| Crystal | System | Theory | Remark | Result |
|---|---|---|---|---|
| MFM capacitor at V = 0 (film: Pca21 Hf0.5Zr0.5O2 (001), both electrodes: W (110)) | 8 cation planes thick, ordered alloy, bcc W strained to fit the film, abrupt single-domain model, polarization counted from cubic fluorite, with Ru in place of the metal of the electrode's first plane at its top interface, polarized toward the top interface, at the interface that the polarization points toward | r2SCAN+rVV10 | not checked against measurements; an electrode reconstructed | areal density of contacts from the film's O to the electrode's Ru 8.8 per nm²; shortest length of contacts from the film's O to the electrode's Ru 2.11 Å; mean length of contacts from the film's O to the electrode's Ru 2.19 Å; areal density of contacts from the film's Hf to the electrode's Ru 15.1 per nm²; shortest length of contacts from the film's Hf to the electrode's Ru 2.67 Å; mean length of contacts from the film's Hf to the electrode's Ru 3.24 Å |
| a shorted capacitor of polar (Pca21) Hf0.5Zr0.5O2 (111) between Ru(0001) electrodes | 6 cation planes thick, ordered alloy, hcp Ru strained to fit the film, abrupt single-domain model, polarization counted from cubic fluorite, with Ge in place of all the outermost cations at its top interface, polarized away from the top interface, at the interface that the polarization points toward | r2SCAN+rVV10 | not checked against measurements | areal density of contacts from the film's O to the electrode's Ru 6.6 per nm²; shortest length of contacts from the film's O to the electrode's Ru 2.05 Å; mean length of contacts from the film's O to the electrode's Ru 2.09 Å; areal density of contacts from the film's Zr to the electrode's Ru 17.7 per nm²; shortest length of contacts from the film's Zr to the electrode's Ru 2.99 Å; mean length of contacts from the film's Zr to the electrode's Ru 3.43 Å |
| a shorted capacitor of polar (Pca21) ZrO2 (111) between Ru(0001) electrodes | 6 cation planes thick, hcp Ru strained to fit the film, abrupt single-domain model, polarization counted from cubic fluorite, with 1/2 O removed for each outermost cation at its top interface, polarized toward the top interface, at the interface that the polarization points away from | r2SCAN+rVV10 | not checked against measurements | areal density of contacts from the film's O to the electrode's Ru 10.9 per nm²; shortest length of contacts from the film's O to the electrode's Ru 1.98 Å; mean length of contacts from the film's O to the electrode's Ru 2.18 Å; areal density of contacts from the film's Zr to the electrode's Ru 32.8 per nm²; shortest length of contacts from the film's Zr to the electrode's Ru 2.92 Å; mean length of contacts from the film's Zr to the electrode's Ru 3.43 Å |
| a shorted capacitor of tetragonal (P4mm) PbTiO3 (001) between Ru-ended RuAl(001) electrodes | 16 cation planes thick, ending in TiO2 below and PbO above, CsCl-type RuAl strained to fit the film, abrupt single-domain model, polarized away from the top interface, at the interface that the polarization points away from | r2SCAN+rVV10 | not checked against measurements; the electrode is strained by up to 8.0% | areal density of contacts from the film's O to the electrode's Ru 6.6 per nm²; shortest length of contacts from the film's O to the electrode's Ru 1.87 Å; mean length of contacts from the film's O to the electrode's Ru 1.87 Å; areal density of contacts from the film's Pb to the electrode's Ru 6.6 per nm²; shortest length of contacts from the film's Pb to the electrode's Ru 2.74 Å; mean length of contacts from the film's Pb to the electrode's Ru 2.74 Å |